DFT results

Compound & Symmetry & Functional & Remark & Total energy with respect to the P1 structure [meV per atom] \\
\hline
SiO2 & I41/amd & DFT-PBEsol & doubtful & 90.92 \\